crystal & symmetry & system & method & remark & result & observed \\
\hline
scheelite-type O$_4$ScV & I4$_1$/a & - & PET-OMAD-S (machine-learned potential) & - & lattice thermal conductivity at 300 K, averaged over x, y and z 4.918 W/mK; lattice contribution to the thermal conductivity normal to the c axis at 300 K 5.627 W/mK; c-axis lattice thermal conductivity at 300 K 3.499 W/mK; direction-averaged lattice contribution to the thermal conductivity at 300 K with every element isotopically pure 4.920 W/mK & - \\
AlB4N5 & R3m & at 5 GPa & PET-OMAD-S (machine-learned potential) & - & lattice thermal conductivity at 300 K, averaged over x, y and z 180.2 W/mK; lattice contribution to the thermal conductivity normal to the c axis at 300 K 238.9 W/mK; direction-averaged lattice contribution to the thermal conductivity at 300 K with every element isotopically pure 215.4 W/mK & - \\
aluminum nitride AlN & R3m & uniaxial strain ∥ [0001]: -1.6% & PET-OMat-S (machine-learned potential) & - & lattice thermal conductivity at 300 K, averaged over x, y and z 204.5 W/mK; lattice contribution to the thermal conductivity normal to the c axis at 300 K 225.9 W/mK; direction-averaged lattice contribution to the thermal conductivity at 300 K with every element isotopically pure 204.7 W/mK & unstrained AlN (P63mc): thermal conductivity = 170 W/(m K) (packaging material), thermal conductivity = 285 W/(m K) (300 K) \\
lanthanum yttrium oxide LaYO$_3$ & P$\bar{3}$m1 & - & PET-OMat-S (machine-learned potential) & - & lattice thermal conductivity at 300 K, averaged over x, y and z 2.091 W/mK; lattice contribution to the thermal conductivity normal to the c axis at 300 K 2.190 W/mK; c-axis lattice thermal conductivity at 300 K 1.894 W/mK; direction-averaged lattice contribution to the thermal conductivity at 300 K with every element isotopically pure 2.092 W/mK & - \\
CuPt-ordered GaAlAs2 & R3m & - & PET-OMAD-S (machine-learned potential) & - & lattice thermal conductivity at 300 K, averaged over x, y and z 31.19 W/mK; lattice contribution to the thermal conductivity normal to the c axis at 300 K 32.27 W/mK; c-axis lattice thermal conductivity at 300 K 29.01 W/mK; direction-averaged lattice contribution to the thermal conductivity at 300 K with every element isotopically pure 31.56 W/mK & Al0.5Ga0.5As (alloy, F-43m): thermal conductivity = 11 W/(m K) (alloy) \\
GeSi2 & C2/m & - & PET-OMat-S (machine-learned potential) & - & lattice thermal conductivity at 300 K, averaged over x, y and z 47.08 W/mK; direction-averaged lattice contribution to the thermal conductivity at 300 K with every element isotopically pure 52.86 W/mK & - \\
chalcopyrite AgInSe2 & I-42d & - & DFT-PBEsol & doubtful & lattice thermal conductivity at 300 K, averaged over x, y and z 1.397 W/mK; lattice contribution to the thermal conductivity normal to the c axis at 300 K 1.433 W/mK; direction-averaged lattice contribution to the thermal conductivity at 300 K with every element isotopically pure 1.401 W/mK & thermal conductivity = 3 W/(m K) (chalcopyrite, 300 K) \\
indium aluminum nitride InAl$_2$N$_3$ & I$\bar{4}$m2 & uniaxial strain ∥ [110]: +3% & PET-MAD-S 1.6 (machine-learned potential) & - & lattice thermal conductivity at 300 K, averaged over x, y and z 89.11 W/mK; lattice contribution to the thermal conductivity normal to the c axis at 300 K 108.1 W/mK; direction-averaged lattice contribution to the thermal conductivity at 300 K with every element isotopically pure 89.67 W/mK & - \\